F on O's site in amorphous In-Ga-Zn oxide (In:Ga:Zn = 5:1:3) (at an O site originally bonded to In at 2.07 Å, Zn at 2.15 Å, In at 2.23 Å, In at 2.34 Å, Fermi level at the conduction band minimum, against ½F2 and ½O2) was studied in HISS (remark: a learned potential made the glass; not checked against measurements; one site in one model; may include the glass's own relaxation), where its formation energy in charge state +1 equals -1.51 eV.

adsorbed CHCHCHC(C)CH on the Ni-terminated (100) surface of δ-Ni2Si (axis convention b < a < c) was studied in r2SCAN+rVV10//rev-vdW-DF2 (remark: the same calculation in rev-vdW-DF2 missed its lab check), where its ΔEf [CH4(g)/H2(g) reference] equals 8.54 eV.

interstitial oxygen in amorphous indium gallium zinc oxide (In:Ga:Zn = 2:1:2) (at a site where it rests at charge 0 as a peroxide ion, with O bonded to Ga at 1.93 Å, In at 2.32 Å, In at 2.50 Å, and O bonded to Ga at 1.99 Å, Zn at 2.05 Å, Fermi level at the conduction band minimum, against ½O2) was studied in r2SCAN (remark: a learned potential made the glass; not checked against measurements, and a related check on crystals missed; one site in one model), where its formation energy in charge state 0 equals 0.80 eV.

interstitial H near the interface of Al2O3 on As-terminated In0.5Ga0.5As(001) (1.6 Å into the In0.5Ga0.5As from interface 2, the lower As-terminated (001) face of In0.5Ga0.5As against Al2O3, bonded to 1 As at charge +1, bonded to 1 As at charge -1, Fermi level at the VBM of In0.5Ga0.5As, against H2 molecules) was studied in HSE06 (remark: one site in one model; not converged with the cell's size; not checked against measurements), where its defect formation energy in charge state -1 equals 0.91 eV.

Within optB88-vdW//rev-vdW-DF2, AlH(CH2CHCH2)* on Al/Co-terminated CoAl(110) (remark: the same calculation in rev-vdW-DF2 missed its lab check) is found to have an energy of formation from Al(s), CH4(g) and H2(g) of 1.12 eV.

Within RPBE//rev-vdW-DF2, SiH2F adsorbed at the (011) face of IrSi with Si termination (axis convention b < a < c) (remark: the same calculation in rev-vdW-DF2 missed its lab check; some starts fell apart, so it may be short-lived) is found to have a formation energy referenced to gas-phase HF, SiH4 and H2 of -2.01 eV.

Within rev-vdW-DF2, OH* on Al/Ni-terminated NiAl(110) (remark: this method missed its lab check) is found to have a ΔEf [H2O(g)/H2(g) reference] of -0.73 eV.

an O vacancy near the interface of amorphous ZrO2 on amorphous Al2O3 (5.6 Å into the amorphous ZrO2 from interface 2, at a site bonded to 3 Zr, Fermi level at the VBM of amorphous ZrO2, against O2 molecules) was studied in HISS (remark: one site in one model; a nearby site is lower; a lower state of another sort isn't counted; the defect moves or rebonds away from this site; includes a wider rearrangement of the stack; not converged with the cell's size; a lower structure may be missing; not checked against measurements), where its defect formation energy in charge state +2 equals -1.47 eV.